[HSE] NiCo16FeS16 (space group P4/mmm): largest sphere-integrated Co moment magnitude = 2.03 Bohr magnetons, largest sphere-integrated Ni moment magnitude = 1.37 Bohr magnetons, largest sphere-integrated Fe moment magnitude = 0.27 Bohr magnetons, largest sphere-integrated S moment magnitude = 0.18 Bohr magnetons
[HSE] CaLa₃Rh₄O₁₂ (space group Pm, no. 6): largest sphere-integrated Rh moment magnitude = 0.23 Bohr magnetons, largest sphere-integrated O moment magnitude = 0.15 Bohr magnetons